DFT results

an O vacancy with added NH near the interface of orthorhombic HfO2(100) on amorphous SiO2, 0.7 Å into the orthorhombic HfO2 from interface 1
functional: DFT (r2SCAN)
remark: one site in one model; the passivant doesn't stay bonded at the defect; includes a wider rearrangement of the stack; its depth differs with its charge; the same calculation in HSE06 missed its lab check
position of the +6/+4 level above the valence-band top of orthorhombic HfO2: 0.22 eV

an O vacancy near the interface of orthorhombic HfO2(100) on amorphous Al2O3, 0.8 Å into the orthorhombic HfO2 from interface 1, at a site bonded to 1 Al + 2 Hf
functional: DFT (r2SCAN)
remark: one site in one model; the same calculation in HSE06 missed its lab check
position of the +2/+1 level above the valence-band top of orthorhombic HfO2: 3.69 eV
position of the +1/0 level above the valence-band top of orthorhombic HfO2: 3.91 eV